Calculated properties

Crystal	Theory	Remark	Electron barrier [eV]	Hole barrier [eV]
Fd-3m LaMg2(100) on Pa-3 RuSe2(100)	r2SCAN+rVV10 with HSE06 band edges	this method failed a lab check: a barrier's change between two metals on one substrate	0.13	1.10